Task: estimate the r²SCAN+rVV10 result for Cs3Sb2I3Br6 (P3m1).
Answer: formation energy -1.2 eV/atom